{"compound": "monoclinic Hf4SSe6Te", "space_group": "Cm", "system": "2D form, 2-layer", "method": "HSE06+D3", "electron affinity (EA) [eV]": 4.83}
{"compound": "(1 0 0) monoclinic PbBiO2F surface", "space_group": "P2_1/m", "system": "12.3-Å-thick slab", "method": "rVV10", "electron affinity (EA) [eV]": 2.89}
{"compound": "HfSnO4", "system": "(001)-oriented film, ~10 Å thick, indexed on the ordered crystal's axes, outermost O replaced by S", "method": "PBEsol", "electron affinity (EA) [eV]": 5.67}
{"compound": "(1 1 0) post-perovskite MgSiO3 surface", "system": "5.2-Å-thick slab", "method": "HISS", "electron affinity (EA) [eV]": 2.15}
{"compound": "(1 0 0) orthorhombic KTlCu2Cl4 surface", "space_group": "I222", "system": "11.0-Å-thick slab", "method": "N12", "electron affinity (EA) [eV]": 3.17}
{"compound": "FeTa2O6", "space_group": "C2/m", "system": "(010) surface, 7.5 Å film", "method": "r²SCAN+rVV10", "electron affinity (EA) [eV]": 3.00}
{"compound": "(11-20) rhombohedral SrCaNI surface", "space_group": "R-3m", "system": "5.8-Å-thick slab", "method": "r2SCAN", "electron affinity (EA) [eV]": 2.18}
{"compound": "monoclinic Mn2SnS6", "space_group": "C2/m", "system": "2D form, 2-layer", "method": "HSE06", "electron affinity (EA) [eV]": 5.54}
{"compound": "CuPdBiSe3", "space_group": "P212121", "system": "(001) surface, 20.0 Å film", "method": "r2SCAN", "electron affinity (EA) [eV]": 4.53}
{"compound": "trigonal Li2ReBr6", "space_group": "P-31m", "system": "2D form, 1 layer thick", "method": "r²SCAN+rVV10", "remark": "not the ground state", "electron affinity (EA) [eV]": 4.97}
{"compound": "HfZrS2Te2", "system": "sheet", "method": "HSE06", "electron affinity (EA) [eV]": 4.83}
{"compound": "(1 0 0) orthorhombic La2OSe2 surface", "space_group": "Cmc2_1", "system": "8.3-Å-thick slab", "method": "HISS+SOC", "electron affinity (EA) [eV]": 2.24}
{"compound": "(0 1 0) monoclinic Ge2Si2C surface", "space_group": "Cm", "system": "3.6-Å-thick slab", "method": "r2SCAN", "electron affinity (EA) [eV]": 4.19}
{"compound": "In3SeF7", "system": "Br substituting for F (site 1 of 3) in a sheet, 1 in 21", "method": "HSE06", "remark": "doubtful", "electron affinity (EA) [eV]": 3.88}
{"compound": "Fr2ScInCl6", "space_group": "Fm-3m", "system": "(110) surface, 11.6 Å film", "method": "PBEsol", "electron affinity (EA) [eV]": 3.44}
{"compound": "(0 1 0) monoclinic NaAuSe2 surface", "space_group": "P2_1/c", "system": "16.7-Å-thick slab", "method": "r2SCAN", "electron affinity (EA) [eV]": 4.74}
{"compound": "(11-20) trigonal KNaGe2As2 surface", "space_group": "P3m1", "system": "7.6-Å-thick slab", "method": "r2SCAN", "electron affinity (EA) [eV]": 2.63}
{"compound": "Ga5N2P3", "space_group": "Imm2", "system": "(100) surface, 7.1 Å film", "method": "HSE06", "electron affinity (EA) [eV]": 3.63}
{"compound": "BaWN3", "space_group": "C2/m", "system": "(010) surface, 3.9 Å film", "method": "TASK", "electron affinity (EA) [eV]": 0.91}
{"compound": "(0 1 0) orthorhombic RbVO3 surface", "space_group": "Pbcm", "system": "17.0-Å-thick slab", "method": "mBEEF", "electron affinity (EA) [eV]": 3.50}
{"compound": "TiSn2S6", "system": "sheet", "method": "N12-SX", "electron affinity (EA) [eV]": 5.90}
{"compound": "(0 0 1) tetragonal YNbO4 surface", "space_group": "I4_1/a", "system": "5.4-Å-thick slab", "method": "HSE06", "electron affinity (EA) [eV]": 2.38}
{"compound": "(0 1 0) monoclinic Fr2Zn2Te3 surface", "space_group": "C2/m", "system": "11.2-Å-thick slab", "method": "r2SCAN", "remark": "doubtful: the cell's symmetry or starting geometry may have kept it from a lower structure", "electron affinity (EA) [eV]": 2.25}
{"compound": "Ag2TeS", "space_group": "Cmc21", "system": "(100) surface, 8.9 Å film", "method": "SG4", "electron affinity (EA) [eV]": 3.90}